First-principles data

ωB97X-D3(BJ) predicts that the reactant complex of the gas-phase reaction CH3C(O)OH + SiH(NH2)3 → H2 + Si(NH2)3(OC(O)(CH3)) (singlet; second reactant: a molecular model of a hydride on nitride; surface modeled: silicon nitride) has a silicon–oxygen distance for the bond that the reaction forms of 3.79 Å and a Mayer bond order of the new Si–O bond made by the reaction of 0.00. B3LYP-D4/C-PCM predicts that the second transition state in the aqueous cleavage of the Si-O bond of Si(OH)-O at a corner of the cage Si4O6, whose other corners bear H (a cluster model of SiO2) by water (3 further explicit waters, in pure water, associative path; at this point: H transfer) has a distance between the central Si and the leaving O of 1.787 Å and an unsigned wavenumber of the imaginary mode of 418 cm-1. B3LYP-D4/C-PCM gives the intermediate state in Si-O bond cleavage by HF(aq) in SiO2 modeled as the cluster Si(OH)3-OSiF3 (3 further explicit waters, etchant at 1 mol/L, associative path; at this point: adduct) a distance between the central Si and the leaving O of 1.763 Å, a new-bond length d(Si–F) of 1.731 Å and an angle of the new bond relative to the bond to the leaving group of 178 deg. B3LYP-D4/C-PCM gives the second intermediate in the aqueous cleavage of the Si-O bond of SiF3-OSiF3 (a cluster model of SiO2) by acid hydrolysis with H3O⁺ (3 further explicit waters, etchant at 1 mol/L, associative path; at this point: adduct) a distance between the central Si and the leaving O of 1.670 Å. B3LYP-D4/C-PCM gives the first transition state in the aqueous cleavage of the Si-O bond of Si((CH2)3NH2)(OH)2-OSiH3 (a cluster model of a low-k film or a silane's monolayer) by HF2⁻ (3 further explicit waters, etchant at 1 mol/L, associative path; at this point: Si-F forms) a distance between the central Si and the leaving O of 1.684 Å, an unsigned wavenumber of the imaginary mode of 155 cm-1, a forming Si–F bond distance of 2.216 Å and an angle between the incoming and leaving groups at the reaction center of 173 deg. B3LYP-D4/C-PCM predicts that SiF3-OSi(OSiH3)3 (solvent: water) (dash indicates the target bond, before onset of attack) has a distance between the central Si and the leaving O of 1.575 Å. B3LYP-D4/C-PCM predicts that the second intermediate in the aqueous cleavage of the Si-O bond of SiF3-OSO2OH (a cluster model of SiO2 in sulfuric acid) by OH⁻ (3 further explicit waters, etchant at 1 mol/L, associative path; at this point: adduct) has a distance between the central Si and the leaving O of 1.775 Å. B3LYP-D4/C-PCM gives the first transition state in the aqueous cleavage of the Si-O bond of Si(OH)3-OSO2OH (a cluster model of SiO2 in sulfuric acid) by water (helped by H3PO4) (3 further explicit waters, etchant at 1 mol/L, associative path; at this point: Si-O forms) a distance between the central Si and the leaving O of 1.714 Å, an unsigned wavenumber of the imaginary mode of 151 cm-1, a forming Si–O bond distance of 2.341 Å and an angle between the incoming and leaving groups at the reaction center of 178 deg. B3LYP-D4/C-PCM predicts that the second transition state in the aqueous cleavage of the Si-O bond of Si(OH)3-OH by H2SO4 (3 further explicit waters, etchant at 1 mol/L, its parts already together, associative path; at this point: Si-O breaks) has a distance between the central Si and the leaving O of 2.422 Å and an unsigned wavenumber of the imaginary mode of 111 cm-1. B3LYP-D4/C-PCM predicts that the second intermediate in the aqueous cleavage of the Si-O bond of Si(OH)2F-OSiH3 (a cluster model of SiO2) by water (helped by NH4⁺) (3 further explicit waters, etchant at 1 mol/L, associative path; at this point: adduct) has a distance between the central Si and the leaving O of 1.682 Å. B3LYP-D4/C-PCM predicts that the first intermediate in the aqueous cleavage of the Si-O bond of Si(OSi(OH)3)2F-OSi(OH)3 (a cluster model of SiO2) by water (helped by H3PO4) (3 further explicit waters, etchant at 1 mol/L, associative path; at this point: adduct) has a distance between the central Si and the leaving O of 1.639 Å. B3LYP-D4/C-PCM predicts that the second intermediate in Si–O bond cleavage of Si(OSiH3)F2-OSiH3 (SiO2 cluster model) by HF in water (4 further explicit waters, etchant at 1 mol/L, associative path; at this point: adduct) has a distance between the central Si and the leaving O of 1.768 Å.